Computed values

According to G0W0@r2SCAN, before the exciton, SrCaSiO4 in No. 14 has a calculated G0W0 band gap without excitonic effects of 7.57 eV.
According to G0W0@r2SCAN, before the exciton, Ba3Ta6Si4O26 in No. 189 has a calculated G0W0 band gap without excitonic effects of 5.20 eV.